Computed values

Q: What does LAK with a full core hole on r²SCAN geometries give for an O atom (neighbours Ga at 1.82 Å (which has 4 O), Ga at 1.86 Å (4 O), In at 2.23 Å (6 O)) in a-InGaZnO₄ (cooling rate 3 K/ps) (quenched sample no. 4, free of defects, convolved with a 1 eV broadening function, energies calibrated on the observed peak of ZnO) (remark: not checked against measurements; a learned potential made the glass)?
A: The O K-edge σ_abs at peak 1 of 4 is 0.85 Mb, the absolute height of the 2nd of 4 peaks in the oxygen K-edge absorption spectrum is 0.86 Mb, the oxygen K-edge X-ray absorption cross section at peak 3 of 4 is 0.87 Mb and the σ_abs at the 4th of 4 O K-edge maxima is 0.35 Mb.

Q: What does r²SCAN+rVV10 give for Pr-doped tetragonal (P42/nmc) HfO₂ with Pr on 12.5% of cation sites and compensating vacancies on 3.12% of O sites (zero pressure, one Hf₂₈Pr₄O₆₂ SQS) (remark: the tetragonal cell is distorted, and is tetragonal only on average)?
A: The average effective coordination number of Pr is 7.6, the average bond length of Pr is 2.408 Å, the average effective coordination number of Hf is 6.7, the average bond length of Hf is 2.141 Å, the average effective coordination number of O is 3.4 and the average bond length of O is 2.158 Å.

Task: estimate the r²SCAN+rVV10 result for a substrate-free (-201) film of beta-Ga₂O₃ (C2/m) made up of 6 cationic layers (indexed using lattice parameters 12.2, 3.0 and 5.8 Å, 2×1 simulation cell, 1 NH₃ per 45 Å² added to each of the two surfaces) (remark: not checked against measurements).
Answer: surface formation energy (mean of both faces, relative to the crystal and free NH3 at 0 K) 0.81 J/m², energy relative to the bulk β (C2/m) phase and free NH3 at 0 K 188.2 meV per cation and ΔE_ads per NH₃ vs. the bare slab (exothermic if negative) -1.355 eV

Task: estimate the r²SCAN+rVV10 result for Bi(NMe2)3 adsorbed on bare Cu(111) (molecular adsorbate, areal density 0.67 nm⁻²) (remark: partly dissociated, with a bond stretched by over 18%; at best metastable, as a reacted form is lower in r2SCAN+rVV10).
Answer: deformation energy of the substrate 0.26 eV, deformation energy of the adsorbate 2.60 eV, interaction energy (E_int) of the distorted fragments, adsorbate and surface -5.31 eV and non-local van der Waals contribution to the adsorption energy -1.00 eV